Rb3CeBr6 (P2_1/c) | r2SCAN+U | site-resolved magnetic moment (Ce): 1.01 μB
Cu6NbWTe8 (P-4m2) | r2SCAN+rVV10 | site-resolved magnetic moment (Nb): 0.07 μB | site-resolved magnetic moment (W): 0.46 μB
BaAg2NiF6 (P2_1/c) | r2SCAN+U | site-resolved magnetic moment (Ni): 1.74 μB
LiTlUS3 (Cmcm) | r2SCAN meta-GGA | site-resolved magnetic moment (U): 1.92 μB